Simulation summary

- LaPdP [P63/mmc]: PBEsol volume 20.4 Å³ per atom
- In6AlAs6P [R3m], -3% biaxial strain in the (0001) plane: r2SCAN volume 26.1 Å³ per atom
- CaMgTi4O10 [Amm2]: r²SCAN+D3(BJ) volume 13.7 Å³ per atom
- LaScWO6 [P312]: PBEsol volume 13.7 Å³ per atom